decomposition of adsorbed BHN(C(CH3)(NCH3))(CH3) to adsorbed N,N'-dimethylacetamidinate and adsorbed BH over Ru(0001), Me-amd: N,N'-dimethylacetamidinate | harmonic transition-state theory on r²SCAN+rVV10//rev-vdW-DF2 (remark: the same calculation in rev-vdW-DF2 missed its lab check on barriers) | log10 kf(200 °C) in s⁻¹ 2.3 | log10 kf(300 °C) in s⁻¹ 4.4 | log10 kf(400 °C) in s⁻¹ 6.0 | log₁₀(k_−1/s⁻¹), reverse step, per site with θ = 1 for each reacting adsorbate, T = 300 °C 7.9
elementary step *N2H4 → 2 *NH2 on Mo(110) in the presence of 1.7 preadsorbed (CH3)3CN species per nm², surface cell area 1.75 nm² | harmonic transition-state theory on rev-vdW-DF2 (remark: this method missed its lab check on clean surfaces' barriers) | log10 kf(200 °C) in s⁻¹ 11.6 | log10 kf(300 °C) in s⁻¹ 12.0 | log10 kf(400 °C) in s⁻¹ 12.2 | log₁₀(k_−1/s⁻¹), reverse step, per site with θ = 1 for each reacting adsorbate, T = 300 °C -13.1